First-principles data

compound; space group; case; functional; remark; work function φ [eV]; observed
β-LiSn(001); I4_1/amd; 17.1-Å-thick slab; optB88-vdW; -; 3.83; -
B20 NiSi; P213; (001) surface, 8.9 Å film; DFT (LDA); -; 4.88; NiSi (Pnma): work function = 4.7 eV
BiCaPd; -; (110)-cut slab, about 7 Å thick, with lanthanum in place of the outermost calcium; DFT-HSE06; -; 3.69; -
orthorhombic NbSiV(001); Pnma; 11.8-Å-thick slab; DFT-HSE06; -; 4.10; -
NiFe; -; (110) film, about 10 Å thick ({110} on the underlying cubic axes), with Co for the outermost Fe; DFT-r2SCAN; -; 4.25; -
tetragonal FePrSi(100); P4/nmm; 4.0-Å-thick slab; DFT-PBEsol; doubtful; 3.22; -
rhombohedral Ca4Se3(10-11); R-3m; 7.1-Å-thick slab; DFT-r2SCAN; -; 3.65; -
tetragonal Ir2MgY3(101); P4/mmm; 9.9-Å-thick slab; HSE03; -; 3.47; -
BaRh2B2; I4/mmm; (101) surface, 11.0 Å film; DFT-HSE06; -; 3.69; -
Sc2Pd3Al; P-3m1; (10-10) surface, 11.7 Å film; r2SCAN-L; -; 3.78; -
As2Ca2Pt; -; (001)-cut slab, thickness: approx. 10 Å, indexing: ordered cell, substitution: Sb for outermost As; DFT-r2SCAN; -; 4.78; -
tetragonal In3MgY4(100); I4/mmm; 7.9-Å-thick slab; DFT-r2SCAN; -; 3.75; -
tetragonal Ge3LaPt(100); I4mm; 4.5-Å-thick slab; DFT-r2SCAN; -; 4.29; -
hexagonal Au2BaGa2Hf(11-20); P-6m2; 8.9-Å-thick slab; DFT-HSE06; -; 3.51; -
Heusler MnNi2Sn(110); Fm-3m; 4.2-Å-thick slab; DFT-PBEsol; -; 4.44; -
monoclinic MoNb10(001); C2/m; 12.3-Å-thick slab; r2SCAN+SOC; -; 3.78; -
monoclinic SeTe3W2; Pm; isolated sheet, 2-layer stack; r2SCAN+D3(BJ); doubtful; 4.43; -
monoclinic In2Sn(001); C2/m; 19.5-Å-thick slab; BEEF-vdW; -; 4.16; -
TiNbMo4Ru2; R-3m; (10-10) surface, 3.8 Å film; DFT-PBEsol; -; 4.05; -
Mo2TaW; -; (010)-cut slab, ~9 Å thick, indexed on the ordered crystal's axes; rMS-RPBEl; -; 4.52; -
CuTiZr2; -; (110)-cut slab, about 11 Å thick, with manganese in place of the outermost copper; DFT-r2SCAN; -; 3.75; -
WCr2; I4/mmm; (001) surface, 17.6 Å film; DFT-PBEsol; -; 3.89; -
orthorhombic In2MgRh(001); Cmcm; 12.6-Å-thick slab; DFT-HSE06; -; 3.86; -
Mn2Fe3Al3; Immm; (010) surface, 3.9 Å film; DFT-PBEsol; doubtful; 4.65; -
Al2NiSc; -; (001)-cut slab, about 13 Å thick, with zinc in place of the outermost aluminum; HISS; -; 4.11; -
monoclinic AlMnTe4; P2/m; isolated sheet, 1L; mBEEF; -; 5.54; -
rhombohedral FeIr2Pd(11-20); R3m; 4.0-Å-thick slab; DFT-HSE06; doubtful; 4.34; -
Mg8Pt2Ni; C2/m; (110) surface, 8.5 Å film; DFT-PBEsol; -; 3.57; -
tetragonal AuNb3(110); P4/mmm; 9.5-Å-thick slab; r2SCAN+SOC; -; 4.39; -
tetragonal Al2Ni(100); I4/mmm; 6.0-Å-thick slab; DFT (LDA); -; 4.63; -
rhombohedral MoPd2(11-20); R-3m; 11.0-Å-thick slab; DFT-r2SCAN; -; 4.51; -
Pt4NiAg; P4/mmm; (110) surface, 5.8 Å film; HSE03; doubtful; 5.08; -